Computed values

Q: What does r2SCAN+rVV10 give for a surface Ti atom (bonded to 8 Si, and to Cl of the adsorbate; 0.1 Å above the adsorbate-free surface's top heavy atom) beside reacted SiH3Cl (split into SiH3 (on Si and Ti) and Cl (on Ti)) on pristine (001) facet of C54-type TiSi2 (coverage 0.64 per nm²) (remark: the thin slab distorts; the surface is metastable, as it has a lower form; other products may be lower)?
A: The shortest Ti-Si bond distance is 2.62 angstrom, the d_max(Ti–Si) is 2.83 angstrom and the Ti(surface)-Cl(adsorbate) bond distance is 2.27 angstrom.